Calculated properties

Formula; Case; Functional; Remark; Result
aqueous [Ru(C2H3O2)2(H2O)4]⁺; "octahedral, doublet, ligand bound by 2 carboxyl O; ligand, in any protonation state: acetate"; B3LYP-D4/C-PCM with no outer waters; -; maximum harmonic frequency ω_max 3793 cm⁻¹
reaction dmap* → CH3N(CH3)CH2C(CH3)O* + H* on Al/Ni-terminated NiAl(110); dmap: 1-dimethylamino-2-propoxide; RPBE//rev-vdW-DF2; not checked against measurements; ΔE_rxn (species adsorbed separately) 0.83 eV
carbon dangling bond with three silicon back bonds near the interface between SiO2 and the polar surfaces of 4H-SiC; 0.8 Å into the 4H-SiC from interface 2, the C face, (000-1), of 4H-SiC against SiO2, total charge -1, reaction: C-H + H in a bond of the channel → bare C + H2; HSE06 hybrid DFT; "one path at one site in one model; the bonds that change differ from those named; an end point may not be fully relaxed; the reactants have a lower arrangement; this method missed its lab check"; energy of the initial state relative to the neutral dangling bond alone, H2 in the gas and an electron at the conduction edge of 4H-SiC 0.96 eV
Mo(110) with a terrace F coverage of 8.0 nm⁻²; etch step *MoF3 + *F → MoF4(g) (the Mo is an adatom, and takes F from the terrace), 1.12 nm² supercell; rev-vdW-DF2//r²SCAN+rVV10; not checked against measurements; "energy barrier 0.35 eV; E_a,rev (from the adsorbed products) 0.62 eV"
the gas-phase reaction ZnMe(OEt) → ZnMe(OH) + C2H4; -; transition-state theory on CCSD(T)//PBE0-D3(BJ); not checked against measurements; "log10 of the high-pressure-limit rate constant in s⁻¹ at 200 °C -15.0; log10 of the high-pressure-limit rate constant in s⁻¹ at 300 °C -10.0; log10 of the high-pressure-limit rate constant in s⁻¹ at 400 °C -6.5"
extra Ru atom in amorphous SiO2 with one OH group per six Si; in charge state -1, E_F = (E_VBM + E_CBM)/2, averaged over the most favourable site per cell; r2SCAN meta-GGA; "not checked against measurements; the glass is a bond-switching model"; "incorporation energy with respect to bulk Ru 5.57 eV; solution energy (atomic Ru reference) -0.70 eV"
gas-phase reaction [ZnHF]2 → 2 ZnHF; -; r²SCAN-D4//PBE0-D3(BJ); not checked against measurements; dissociation enthalpy ΔH at 298 K 126.8 kJ mol⁻¹
ZnO:Mg (66.7 cat%), layered hexagonal structure with the layers fixed flat; film constrained in plane to the (0001) net of the wurtzite phase, equibiaxial strain -1%, alloy modeled by one Mg32Zn16O48 SQS; DFT (PBEsol); not checked against measurements; "unit-cell dimension a 3.234 Å; cell parameter c 4.585 Å"